Calculated properties

Task: estimate the PET-OMat-S (machine-learned potential) result for the Hf-Al compound Hf3Al in Pm-3n (on the lattice of Nb3Al).
Answer: Hill-averaged shear modulus GH 80.31 GPa, aggregate Young's modulus Y (VRH) 210.7 GPa, elastic stiffness constant C11 368.7 GPa, elastic stiffness constant C12 95.96 GPa, elastic stiffness constant C44 55.51 GPa and νH 0.312

Q: What does PET-OMat-S (machine-learned potential) give for the Mn-Pd-Ni compound MnPd2Ni6 in C2/m?
A: The Hill-averaged shear modulus GH is 71.64 GPa, the aggregate Young's modulus Y (VRH) is 185.1 GPa, the νH is 0.291, the isotropic aggregate VP is 5.081 km s⁻¹, the transverse elastic wave velocity in the polycrystal is 2.756 km s⁻¹ and the Debye temperature (elastic) is 398.5 K.